DFT results

According to r2SCAN meta-GGA, SnPbGe$_3$Si$_3$ (Pm) has a shortest distance from Pb to its first shell of neighbours of 2.663 Å and a longest distance from Pb to its first shell of neighbours of 2.825 Å.

According to r2SCAN meta-GGA, AgPb2Br5 (C2/c) has a shortest distance from Pb to its first shell of neighbours of 2.948 Å and a longest distance from Pb to its first shell of neighbours of 3.570 Å.